DFT results

formula	symmetry	system	method	result
TaAs (001) deposited on GeS (100)	-	-	r²SCAN+rVV10	interface dipole 0.40 eV
MgCo2S4	Fd-3m	-	r2SCAN meta-GGA	electron polaron mass 0.84 m_e; hole polaron mass 2.7 m_e
CuGaTe2	P3m1	conduction electrons	HSE06+SOC	Seebeck coefficient at 300 K (doping 1e+18 per cm³) -26 μV/K; Seebeck coefficient at 300 K (doping 1e+19 per cm³) -39 μV/K; Seebeck coefficient at 300 K (doping 1e+20 per cm³) -61 μV/K; Seebeck coefficient at 300 K (doping 1e+21 per cm³) -43 μV/K
ScCuAu	I4mm	-	r2SCAN meta-GGA	field gradient Vzz (Au) -17.9 ×10²¹ V/m²
Hf4Co2IrCu	R-3m	-	r2SCAN meta-GGA	field gradient Vzz (Ir) -1.54 ×10²¹ V/m²; field gradient's asymmetry (Ir) 0.00
SnS/BiI3 van der Waals heterostructure	-	-	r²SCAN+rVV10	interface dipole -0.006 eV
ScVCo2Sb2	Pmn21	-	r2SCAN meta-GGA	hole polaron mass 1.5 m_e
PtCu5Zn6	Immm	-	r2SCAN meta-GGA	field gradient Vzz (Pt) -4.95 ×10²¹ V/m²; field gradient's asymmetry (Pt) 0.45